Calculated properties

NbTaLi2O6 (No. 146)
functional: PBEsol
lattice parameter a: 5.138 Å
c-axis lattice parameter: 27.58 Å
ρ_calc: 6.062 g/cm3
mean nearest-neighbor separation: 1.932 Å

W2MoO9 (Cmmm), -1% uniaxial strain along [010]
functional: PBEsol
lattice parameter a: 7.424 Å
b-axis length: 12.67 Å
c-axis lattice parameter: 3.804 Å
ρ_calc: 5.639 g/cm3
mean nearest-neighbor separation: 1.897 Å
shortest O–X distance (X in the first shell): 1.887 Å

AuGdAs (No. 62)
functional: PBE+U
lattice parameter a: 7.071 Å
b-axis length: 4.193 Å
c-axis lattice parameter: 8.791 Å

GaAl6BN8 (P-42m)
functional: PBE
lattice parameter a: 4.333 Å
c-axis lattice parameter: 8.625 Å
ρ_calc: 3.635 g/cm3
mean nearest-neighbor separation: 1.821 Å

ordered In0.2Ga0.8P (No. 160), at 1 GPa
functional: PBEsol
lattice parameter a: 3.889 Å
c-axis lattice parameter: 47.83 Å
ρ_calc: 4.362 g/cm3
mean nearest-neighbor separation: 2.359 Å
shortest P–X distance (X in the first shell): 2.334 Å
longest P–neighbour distance in the first coordination sphere: 2.525 Å

Hf2InLiO6 (No. 25), at 12 GPa
functional: PBEsol
lattice parameter a: 3.669 Å
b-axis length: 8.017 Å
c-axis lattice parameter: 4.158 Å
ρ_calc: 7.805 g/cm3
mean nearest-neighbor separation: 2.002 Å
shortest O–X distance (X in the first shell): 1.923 Å

SnS2, sheet
functional: LDA
lattice parameter a: 3.619 Å
mean nearest-neighbor separation: 2.555 Å
separation of the outermost nuclei along the surface normal: 2.940 Å

Ni2Hf2GeSi3 (No. 6), -2% uniaxial strain along [100]
functional: PBE
lattice parameter a: 5.417 Å
b-axis length: 3.729 Å
c-axis lattice parameter: 6.465 Å
ρ_calc: 8.027 g/cm3
mean nearest-neighbor separation: 2.423 Å
shortest Si–X distance (X in the first shell): 2.312 Å